Computed values

Task: estimate the PBEsol result for Nb₃WO₈ (space group Immm) (-0.5% axial strain in the [010] direction).
Answer: unit-cell edge length a 5.674 Å, unit-cell parameter b 6.932 Å, c-axis length 6.987 Å, volumetric mass density 7.136 g/cm^3, avg. NN distance r_NN 1.995 Å and minimum first-shell distance around Nb 1.988 Å

Q: What does LDA give for Nb₃Mo₃Co₇ (space group R3m)?
A: The unit-cell edge length a is 4.711 Å, the c-axis length is 25.21 Å, the volumetric mass density is 10.07 g/cm^3, the avg. NN distance r_NN is 2.445 Å, the minimum first-shell distance around Mo is 2.416 Å and the maximum distance from Mo to its first-shell neighbors is 2.989 Å.

Task: estimate the PBE result for Sn₃Pb₃Si₂ (space group P3m1).
Answer: unit-cell edge length a 4.590 Å, c-axis length 15.21 Å, volumetric mass density 6.185 g/cm^3, avg. NN distance r_NN 2.765 Å, minimum first-shell distance around Si 2.656 Å and maximum distance from Si to its first-shell neighbors 2.783 Å

Task: estimate the PBEsol result for BaCaSn2O6 (space group P4/mmm).
Answer: unit-cell edge length a 4.080 Å, c-axis length 8.149 Å, volumetric mass density 6.253 g/cm^3 and avg. NN distance r_NN 2.194 Å

In experiments on KC8 (Fddd), a = 4.94, c = 21.345 Å (KC8 type, on the paper's own axes).
Q: What does PBE give for potassium graphite (KC₈)?
A: The unit-cell edge length a is 4.979 Å, the unit-cell parameter b is 8.624 Å, the c-axis length is 21.49 Å, the volumetric mass density is 1.946 g/cm^3 and the avg. NN distance r_NN is 1.615 Å.

Q: What does PBE give for In₃AlN₄ (space group R3m) ((0001) biaxial strain, ε = +1.6%)?
A: The unit-cell edge length a is 3.508 Å, the c-axis length is 33.83 Å, the volumetric mass density is 5.906 g/cm^3, the avg. NN distance r_NN is 2.086 Å, the minimum first-shell distance around Al is 1.878 Å and the maximum distance from Al to its first-shell neighbors is 2.090 Å.

Task: estimate the PBE+U result for GdCoGaAl₃ (space group Pmma).
Answer: unit-cell edge length a 7.611 Å, unit-cell parameter b 4.004 Å and c-axis length 6.781 Å

Q: What does PBE give for Mg15Tb6Fe8Ge (space group Fm-3m)?
A: The unit-cell edge length a is 13.50 Å.